Computed values

DD-RSH-CAM predicts that an interstitial silver atom in Al$_3$GaP$_4$ [P-43m, no. 215] (atomically ordered alloy) has a r$_{min}$(Ag–P), charge state q = +1 of 2.48 Å and a r$_{min}$(Ag–P), charge state q = -1 of 2.34 Å.